DFT results

Task: estimate the r²SCAN+rVV10 result for MgH10As4O16 (P-1).
Answer: hole mass (at 3° from a) 5.1 m_e, hole mass (at 10° from b) 9.7 m_e and hole mass (at 9° from the normal to the ab plane) 38 m_e